At the r2SCAN meta-GGA level, hexagonal PdTl in P63/mmc shows a volume of 22 Å³/atom.
At the r2SCAN+rVV10 level, tetragonal LaBiTe in P4/nmm shows a volume of 33 Å³/atom.
According to r2SCAN+D4, BiAsO3 in Pc has a volume of 16 Å³/atom.
At the r2SCAN meta-GGA level, monoclinic AgCuIn2S4 in P21 shows a volume of 23 Å³/atom.
At the r2SCAN meta-GGA level, tetragonal Pb3MgSe2S2 in I4/mmm shows a volume of 26 Å³/atom.
At the r2SCAN+rVV10 level, orthorhombic K2NaTeSe2Cl in Amm2 shows a volume of 30 Å³/atom.
According to r2SCAN meta-GGA, tetragonal Sr7Ru3O13 in P4/mmm has a volume of 14 Å³/atom.
At the r2SCAN meta-GGA level, hexagonal HfTe in P-6m2 shows a volume of 24 Å³/atom.
According to r2SCAN meta-GGA, cubic BaAgCrTeO6 in F-43m has a volume of 12 Å³/atom.
According to r2SCAN meta-GGA, TiB12 in Fm-3m has a volume of 8 Å³/atom.
At the r2SCAN meta-GGA level, rhombohedral Lu3InO6 in R-3 shows a volume of 14 Å³/atom.
At the r2SCAN meta-GGA level, hexagonal BaCuAg in P-6m2 shows a volume of 27 Å³/atom.
At the r2SCAN+rVV10 level, rhombohedral Au3Sn2 in R-3m shows a volume of 22 Å³/atom.
At the r2SCAN meta-GGA level, orthorhombic RbZnBrCl2 in Pnma shows a volume of 30 Å³/atom.
According to PBE0, trigonal SrAlGeO3(BO3) in P-3 has a volume of 11 Å³/atom.
At the r2SCAN meta-GGA level, orthorhombic Ti6Ru6AsP5 in Imm2 shows a volume of 14 Å³/atom.